As measured, YNbO4 (β-fergusonite, C2/c) has a density of 5.57 g/cm³ (calculated from cell). Within DFT (PBE), monoclinic YNbO₄ (P2₁) is found to have a unit cell dimension a of 5.243 Å, a lattice constant b of 5.221 Å, a lattice constant c of 5.427 Å, a density of 5.553 g/cc, a nearest-neighbor distance averaged over all atoms of 2.018 Å and a conventional-cell β of 98.30 °.